| compound | symmetry | system | theory | remark | substitution energy E_sub [eV] |
|---|---|---|---|---|---|
| La3Ir7Pd2 | C2/m | Ag substituting for Ir (6-fold site), 1 in 21 | DFT-PBEsol | - | 0.62 |
| intermetallic MoRh₆Sn | P4/mmm | substitutional Ge impurity at the Sn site, substitution level 1/4 | DFT-PBEsol | - | 0.14 |
| AuSb₂S₂ | P-1 | substitutional Zn impurity at the Au site, substitution level 1/6 | rVV10 | - | 0.31 |
| rhombohedral aluminum fluoride | - | substitutional O impurity at the F site, substitution level 1/24 | DFT-HSE06 | - | 3.77 |
| barium tungsten oxide (BaW₄O₁₂) | Im-3m | substitutional Mo impurity at the W site, substitution level 1/8 | DFT-HSE06 | doubtful: it includes the strain energy of another functional's geometry | 0.87 |
| Ta3AlC2 | P63/mmc | Si substituting for C, 1 in 16 | DFT-PBEsol | - | 4.02 |
| MoAs2 | C2/m | Ca substituting for Mo, 1 in 12 | DFT-HSE06 | - | 1.09 |
| Au3Ag12Cu | P4/mmm | Ni substituting for Au (site 1 of 2), 1 in 6 | SevenNet-l3i5 (machine-learned potential) | - | 1.01 |